Simulation summary

With DFT (PBEsol), we obtain for cadmium aluminum oxide in Fd-3m (with the lattice vectors of ZnAl₂O₄) a ⟨dNN⟩ of 1.901 Å and a mean bond length between the Cd site and its 4 nearest neighbours of 2.027 Å.
Calculations on germanium(IV) sulfide in I-42d (with the lattice vectors of GeSe₂) with HSE06@PBE yield a computed lowest direct band-gap energy E_dir of 3.546 eV.